DFT results

We ran BEEF-vdW on PbCa3S4 (Cmmm, #65) and found that its mean atomic volume is 24.9 Å³ per atom.

We ran rVV10 on C10H8As3O6Nb (C2, #5) and found that its electron band mass is 1.27 mₑ.

We ran SevenNet-0 (machine-learned potential) on Fe4Pt3Ag2 (C2/m) and found that its shear modulus (VRH average) is 35.55 GPa, its Hill Young's modulus EH is 97.58 GPa, its ν (Hill average) is 0.372, its polycrystalline longitudinal sound velocity is 3.677 km/s, its aggregate shear-wave velocity VS is 1.657 km/s and its ΘD (elastic) is 227.7 K.

We ran DFT (PBEsol) on GaMnRh2 (P4/mmm) and found that its mean atomic volume is 13.3 Å³ per atom.